Calculated properties

| Crystal | Symmetry | Case | Method | Result |
|---|---|---|---|---|
| (110) InN<sub>5</sub>Sc<sub>2</sub>Y<sub>2</sub> surface | I4/mmm, #139 | 9.5 Å film | PBE | surface energy 0.8 J m-2 |
| AlGa<sub>3</sub>S<sub>6</sub> | Cm, #8 | - | PBE | minimum interatomic distance 2.295 Å |